Computed values

Crystal & Symmetry & System & Functional & Remark & Substitutional energy [eV] \\
\hline
intermetallic LaMn$_{4}$Al$_{8}$ & C2/m, no. 12 & Ge on the Al site (Ge$_\text{Al}$) (10-fold site), 1 in 16 & DFT (r2SCAN) & not the ground state & 0.27 \\
indium gallium arsenide (In$_{4}$Ga$_{3}$As$_{7}$) & Cm, no. 8 & Hg on the In site (Hg$_\text{In}$) (site 3 of 4), 1 in 12 & DFT (LDA) & doubtful: it includes the strain energy of another functional's geometry & 1.00 \\
indium gallium aluminum arsenide (In$_{2}$Ga$_{2}$Al$_{3}$As$_{7}$) & Cm, no. 8 & P on the As site (P$_\text{As}$) (site 3 of 4), 1 in 14 & DFT-PBEsol & - & -0.17 \\
Pt5GaBi & P4/mmm & As substituting for Bi, 1 in 4 & r2SCAN+SOC & - & -0.29 \\